compound  case  method  remark  one third of the trace of the 14N hyperfine tensor A, atom with the most spin, charge state +1 [MHz]
interstitial O at the interfaces of SiO2 on both polar surfaces of GaN  5.1 Å into the GaN from interface 2, the N face, (000-1), of GaN against SiO2, bonded to 4 Ga at charge +2, bonded to 3 Ga at charge -2  DFT-HSE06  one site in one model; the defect moves or rebonds away from this site; this method missed its lab check  17.4